[r²SCAN] Ca4PSe2Cl [I4/mmm]: computed smallest direct gap = 1.923 eV